Computed values

At the transition-state theory on RPBE with r2SCAN+rVV10's prefactor level, the Mg monomer at an A step (square microfacet) on Zn(0001) (remark: the same calculation in r2SCAN+rVV10 missed its lab check on barriers; the prefactor is assumed, and may be tenfold off; only a scale, as the barrier is under 3 kT) shows a hop frequency per pathway on the terrace at 25 °C of 1.9e+12 s⁻¹, a hop frequency per pathway on the terrace at 100 °C of 2.1e+12 s⁻¹, a hop frequency per pathway on the terrace at 250 °C of 2.4e+12 s⁻¹ and a hop frequency per pathway on the terrace at 400 °C of 2.5e+12 s⁻¹.
According to transition-state theory on RPBE, the Zr monomer at an A step (square microfacet) on Ni(111) (remark: the same calculation in r2SCAN+rVV10 missed its lab check on barriers; only a scale, as the barrier is under 3 kT) has a hop frequency per pathway on the terrace at 100 °C of 1.3e+11 s⁻¹, a hop frequency per pathway on the terrace at 250 °C of 3e+11 s⁻¹ and a hop frequency per pathway on the terrace at 400 °C of 4.6e+11 s⁻¹.
According to transition-state theory on RPBE with PBEsol's prefactor, the W monomer at an A step (square microfacet) on Rh(111) (remark: the same calculation in r2SCAN+rVV10 missed its lab check on barriers; the adatom is metastable, as it's lower once it enters or rearranges the surface) has a hop frequency per pathway on the terrace at 25 °C of 310000 s⁻¹, a hop frequency per pathway on the terrace at 100 °C of 7.7e+06 s⁻¹, a hop frequency per pathway on the terrace at 250 °C of 3e+08 s⁻¹ and a hop frequency per pathway on the terrace at 400 °C of 2.3e+09 s⁻¹.
At the transition-state theory on r2SCAN+rVV10 with PBEsol's prefactor level, the Pt monomer at an A step (square microfacet) on Ti(0001) (remark: this method missed its lab check on barriers; the search for paths was incomplete) shows a hop frequency per pathway on the terrace at 25 °C of 9.7e+08 s⁻¹, a hop frequency per pathway on the terrace at 100 °C of 4.5e+09 s⁻¹, a hop frequency per pathway on the terrace at 250 °C of 2.6e+10 s⁻¹ and a hop frequency per pathway on the terrace at 400 °C of 6.9e+10 s⁻¹.
At the transition-state theory on r2SCAN+rVV10 level, a lone In adatom at a step of Mo(110) whose edge runs along a close-packed row (remark: this method missed its lab check on barriers; the slab's magnetism may be an artefact) shows a hop frequency per pathway on the terrace at 25 °C of 3.6e+07 s⁻¹, a hop frequency per pathway on the terrace at 100 °C of 3.2e+08 s⁻¹, a hop frequency per pathway on the terrace at 250 °C of 3.8e+09 s⁻¹ and a hop frequency per pathway on the terrace at 400 °C of 1.5e+10 s⁻¹.
At the transition-state theory on r2SCAN+rVV10 level, the Rh monomer at an A step (square microfacet) on Re(0001) (remark: this method missed its lab check on barriers) shows a hop frequency per pathway on the terrace at 25 °C of 1500 s⁻¹, a hop frequency per pathway on the terrace at 100 °C of 110000 s⁻¹, a hop frequency per pathway on the terrace at 250 °C of 1.5e+07 s⁻¹ and a hop frequency per pathway on the terrace at 400 °C of 2.4e+08 s⁻¹.
At the transition-state theory on PBEsol with r2SCAN+rVV10's prefactor level, one Fe adatom at the triangular-microfaceted B step of the Au(111) surface (remark: the same calculation in r2SCAN+rVV10 missed its lab check on barriers; only a scale, as the barrier is under 3 kT) shows a hop frequency per pathway on the terrace at 100 °C of 2.4e+11 s⁻¹, a hop frequency per pathway on the terrace at 250 °C of 4.9e+11 s⁻¹ and a hop frequency per pathway on the terrace at 400 °C of 7.2e+11 s⁻¹.
According to transition-state theory on PBEsol, one Nb adatom at the triangular-microfaceted B step of the Pt(111) surface (remark: the same calculation in r2SCAN+rVV10 missed its lab check on barriers; the adatom is metastable, as it's lower once it enters or rearranges the surface) has a hop frequency per pathway on the terrace at 25 °C of 1.3e+09 s⁻¹, a hop frequency per pathway on the terrace at 100 °C of 6.6e+09 s⁻¹, a hop frequency per pathway on the terrace at 250 °C of 4.2e+10 s⁻¹ and a hop frequency per pathway on the terrace at 400 °C of 1.2e+11 s⁻¹.